Simulation summary

* aluminium nitride, Ge–Zn complex (Ge$_\text{Al}$–Zn$_\text{Al}$), charge -1, spin 1/2, about C1 symmetry, nucleus: Zn with 4 N at 2.01 to 2.06 Å, part of the defect, 3.24 Å from the atom with the most spin: DD-PBE0 on HSE06 geometries (remark: this charge is never the stable one; the isotropic part lacks core polarization) isotropic hyperfine coupling constant of ⁶⁷Zn 0.23 MHz, ⁶⁷Zn anisotropic hyperfine constant b (A∥ = a + 2b) 0.06 MHz
* zinc monoxide, Zn-site Ir (Ir$_\text{Zn}$), charge 0, spin 3/2, about C3v symmetry, nucleus: Zn with 4 O at 1.96 to 1.98 Å, 3.26 Å from the atom with the most spin, mean of 6 alike: DD-PBE0 on HSE06 geometries (remark: the isotropic part lacks core polarization) isotropic hyperfine coupling constant of ⁶⁷Zn -1.37 MHz, ⁶⁷Zn anisotropic hyperfine constant b (A∥ = a + 2b) -0.20 MHz
* indium gallium zinc oxide in P2/m, N–W complex (N$_\text{O}$–W$_\text{In}$), Ga and Zn ordered in rows, charge +1, spin 1/2, on the In site with 6 O at a mean 2.19 Å and the O site with 1 Ga and 3 In at a mean 2.15 Å, about Cs symmetry, nucleus: Zn with 4 O at 1.96 to 2.02 Å, 3.64 Å from the atom with the most spin, mean of 2 alike: DD-PBE0 on HSE06 geometries (remark: sensitive to the k-mesh; the isotropic part lacks core polarization) isotropic hyperfine coupling constant of ⁶⁷Zn 3.65 MHz, ⁶⁷Zn anisotropic hyperfine constant b (A∥ = a + 2b) 0.26 MHz
* alpha-aluminum(III) oxide, Y–Zn complex (Y$_\text{Al}$–Zn$_\text{Al}$), charge 0, spin 1/2, about C1 symmetry, nucleus: Zn with 5 O at 1.90 to 2.24 Å, part of the defect, 2.42 Å from the atom with the most spin: PBEsol on HSE06 geometries (remark: the isotropic part lacks core polarization) isotropic hyperfine coupling constant of ⁶⁷Zn -10.2 MHz, ⁶⁷Zn anisotropic hyperfine constant b (A∥ = a + 2b) -5.44 MHz
* β-gallium sesquioxide, Zn–H complex (Zn$_\text{Ga}$–H$_\text{i}$), charge +1, spin 1/2, on the Ga site with 4 O at a mean 1.84 Å, about C1 symmetry, nucleus: Zn with 4 O at 1.84 to 2.04 Å, part of the defect, 2.01 Å from the atom with the most spin: PBEsol on HSE06 geometries (remark: the isotropic part lacks core polarization) isotropic hyperfine coupling constant of ⁶⁷Zn -10.6 MHz, ⁶⁷Zn anisotropic hyperfine constant b (A∥ = a + 2b) -2.35 MHz
* rutile tin(IV) oxide in P4$_{2}$/mnm, Nb–Zn complex (Nb$_\text{Sn}$–Zn$_\text{Sn}$), charge 0, spin 1/2, about Cs symmetry, nucleus: Zn with 5 O at 2.00 to 2.27 Å, part of the defect, 2.27 Å from the atom with the most spin: DD-PBE0 on HSE06 geometries (remark: the isotropic part lacks core polarization) isotropic hyperfine coupling constant of ⁶⁷Zn -5.00 MHz, ⁶⁷Zn anisotropic hyperfine constant b (A∥ = a + 2b) -0.19 MHz